First-principles data

Zn₁₆CrHf₇O₃₂ (space group C2/m, #12)
functional: r2SCAN
calculated energy gap: 0.7 eV